| Formula | Symmetry | Method | Result |
|---|---|---|---|
| cubic plutonium(VI) oxide | Pm-3m | r2SCAN | nearest-neighbour bond length d(Pu–O) 2.05 angstrom |
| monoclinic C13H6O4S5 | Cm | r2SCAN+rVV10 | nearest-neighbour bond length d(C–H) 1.08 angstrom; nearest-neighbour bond length d(C–O) 1.22 angstrom; C–C nearest-neighbor distance 1.37 angstrom; nearest-neighbour bond length d(C–S) 1.65 angstrom |
| monoclinic HgBrCl | P21/m | r2SCAN+rVV10 | nearest-neighbour bond length d(Hg–Cl) 2.38 angstrom; nearest-neighbour bond length d(Hg–Br) 2.49 angstrom |
| monoclinic RbLiWS4 | P21/m | r2SCAN+rVV10 | nearest-neighbour bond length d(W–S) 2.18 angstrom; nearest-neighbour bond length d(Li–S) 2.45 angstrom; nearest-neighbour bond length d(Rb–S) 3.31 angstrom |
| monoclinic LaAu2Ga3 | C2/m | r2SCAN | Ga–Ga nearest-neighbor distance 2.51 angstrom; nearest-neighbour bond length d(Au–Ga) 2.55 angstrom; nearest-neighbour bond length d(La–Ga) 3.09 angstrom |
| rhombohedral Na2AgInI6 | R3 | r2SCAN+rVV10 | nearest-neighbour bond length d(Ag–I) 2.76 angstrom; nearest-neighbour bond length d(In–I) 2.87 angstrom; nearest-neighbour bond length d(Na–I) 3.09 angstrom |
| K2Fe2NpO6 | Cm | r2SCAN+U | nearest-neighbour bond length d(Np–O) 2.06 angstrom; nearest-neighbour bond length d(Fe–O) 2.09 angstrom; nearest-neighbour bond length d(K–O) 2.65 angstrom |
| monoclinic V2MnPd8 | C2/m | r2SCAN | nearest-neighbour bond length d(V–Pd) 2.64 angstrom; nearest-neighbour bond length d(Mn–Pd) 2.70 angstrom |